Calculations on Au3Cu2In (space group P-6m2) with DFT (PBEsol) (remark: without LO-TO splitting) yield a top zone-centre optical mode of 217 cm-1. Calculations on SrLuZn2Si2 (space group P-3m1) with r2SCAN meta-GGA yield a bulk resistivity × MFP, c direction of 79.99 10⁻¹⁶ Ω m².